{"compound": "L12 Al₃Lu", "system": "+1% biaxial strain parallel to (001)", "method": "PBEsol", "remark": "doubtful", "mean Fermi velocity ⟨v_F⟩ [10⁵ m/s]": 6.926}